DFT results

| Crystal | Theory | Remark | Result |
|---|---|---|---|
| Sb(01-12)–ML Bi2Te3 interface | r²SCAN+rVV10 with HSE06 band edges | this method failed a lab check: a barrier's change between two contacts, against spectra | electron barrier height -0.732 eV; hole barrier height 1.17 eV |
| ZrNi2Ga on InAlAs2(110) | r²SCAN with HSE06 band edges | this method failed its lab check | electron barrier height 0.46 eV; hole barrier height 0.90 eV |
| Cd(10-10)–ML Bi2Te3 interface | r²SCAN+rVV10 with HSE06 band edges | this method failed a lab check: a barrier's change between two contacts, against spectra | electron barrier height -0.868 eV; hole barrier height 1.306 eV |
| Hf on In2AsP(110) | r²SCAN with HSE06 band edges | this method failed a lab check: a barrier's change between two contacts on one III–V crystal; this method failed a lab check: a barrier's change between two nitrides or other such compounds on Si or Ge | electron barrier height 0.03 eV |
| hexagonal Ho(10-10)/tetragonal Pb2ZrTiO6(110) [perovskite (100)] | r²SCAN+rVV10 with HSE06 band edges | this method failed a lab check: a barrier's change between two metals on one substrate; 4f levels left out | electron barrier height 0.20 eV |
| Sr on InAlP2(001) | r²SCAN with HSE06 band edges | this method failed a lab check: a barrier's change between two contacts on one III–V crystal; this method failed a lab check: a barrier's change between two nitrides or other such compounds on Si or Ge | electron barrier height 0.76 eV |
| Ir(111)–ML Bi2Se3 interface | r²SCAN+rVV10 with HSE06 band edges | this method failed a lab check: a barrier's change between two contacts, against spectra | electron barrier height -0.767 eV |
| Cr(110)/LiGaO2(100) (β-NaFeO2 type) | r²SCAN+rVV10 with HSE06 band edges | - | electron barrier height 1.11 eV |